[rev-vdW-DF2] solid Sc(thd)3, molecular crystal, sp. gr. C2/c, Z_prim = 4, one ordered configuration of the disordered crystal: crystal density = 1.075 g/cm³, unit-cell length along the unique axis = 17.334 angstrom, lowest optical phonon frequency at Γ = 18 1/cm
[ωB97X-D3(BJ)] gaseous PtF4I2: dipole moment μ = 0.01 D
[RPBE//rev-vdW-DF2] the reaction HCOOH* → COOH* + H* on Mo(321) precovered with 5.4 I per nm², 1.11 nm² cell (remark: the layer rearranges into a higher form than its reference, and a lower one may exist; any barrier to entering the layer is left out; no saddle, as the path falls straight to the products): highest energy on the proposed pathway, relative to the vapour-phase reactant = 0.83 eV
[HSE06 on r²SCAN geometries] amorphous Ga-Zn-O with Ga:Zn = 1:5, O atom (bonded to 3 Zn; to 4 Zn without the defect; 3.49 Å from the defect) at interstitial H (charge +1; as a hydroxyl; nearest metals Zn at 2.4 Å, Zn at 2.5 Å, Zn at 2.5 Å, Zn at 2.6 Å and Zn at 2.6 Å) (remark: such values missed their lab check; a learned potential made the glass): electric quadrupole coupling constant C_Q of the O-17 nucleus = 4.35 MHz